Computed values

r2SCAN+rVV10 run on tetragonal Cs₂Sc₂Sb₂S (I4/mmm, #139) finished: D(E_F) with spin-orbit interaction = 0.25 per eV per atom
r2SCAN+rVV10 run on tetragonal Eu₃Bi₂S₄F₄ (I4/mmm, #139) finished: D(E_F) with spin-orbit interaction = 1.27 per eV per atom
r2SCAN run on tetragonal MgHf₂Pt₂ (P4/mbm, #127) finished: D(E_F) with spin-orbit interaction = 0.58 per eV per atom, cohesive energy per atom with spin-orbit coupling (SOC) = 5.77 eV atom⁻¹
r2SCAN+rVV10 run on Sn3Te4 (R-3m) finished: D(E_F) with spin-orbit interaction = 0.55 per eV per atom
r2SCAN+rVV10 run on hexagonal ZrTe₂ (zirconium ditelluride) (P6₃mc, #186) finished: D(E_F) with spin-orbit interaction = 0.29 per eV per atom
r2SCAN run on fluorite-type neptunium dihydride finished: D(E_F) with spin-orbit interaction = 0.35 per eV per atom
r2SCAN+rVV10 run on monoclinic AuSe₂Br (Cm, #8) finished: D(E_F) with spin-orbit interaction = 0.03 per eV per atom
r2SCAN run on tetragonal TaMoN (P4/nmm, #129) finished: D(E_F) with spin-orbit interaction = 0.23 per eV per atom
r2SCAN+rVV10 run on monoclinic PdPtSe₄ (P2/m, #10) finished: D(E_F) with spin-orbit interaction = 0.31 per eV per atom
r2SCAN run on orthorhombic WCoP (Pnma, #62) finished: D(E_F) with spin-orbit interaction = 0.39 per eV per atom, cohesive energy per atom with spin-orbit coupling (SOC) = 5.55 eV atom⁻¹
r2SCAN+rVV10 run on monoclinic Nb₂PtSe₇ (C2/m, #12) finished: D(E_F) with spin-orbit interaction = 0.12 per eV per atom
r2SCAN+rVV10 run on Ca4Te3 (R-3m) finished: D(E_F) with spin-orbit interaction = 0.14 per eV per atom
r2SCAN+rVV10 run on rhombohedral InSbS₂ (R3̄m, #166) finished: D(E_F) with spin-orbit interaction = 0.15 per eV per atom
r2SCAN run on orthorhombic ordered Hf₁.₅Zr₀.₅Ga (Fmm2, #42) finished: D(E_F) with spin-orbit interaction = 0.85 per eV per atom
r2SCAN run on L21 Pd₂MnSn finished: D(E_F) with spin-orbit interaction = 0.38 per eV per atom
r2SCAN run on rhombohedral IrO₃ (iridium trioxide) (R3̄c, #167) finished: D(E_F) with spin-orbit interaction = 0.36 per eV per atom, cohesive energy per atom with spin-orbit coupling (SOC) = 4.36 eV atom⁻¹
r2SCAN+rVV10 run on rhombohedral Th₈Tc₃Te₄S (R3̄m, #166) finished: D(E_F) with spin-orbit interaction = 0.65 per eV per atom
r2SCAN run on tetragonal Mn₃Pt (P4̄m2, #115) finished: D(E_F) with spin-orbit interaction = 0.59 per eV per atom, cohesive energy per atom with spin-orbit coupling (SOC) = 4.17 eV atom⁻¹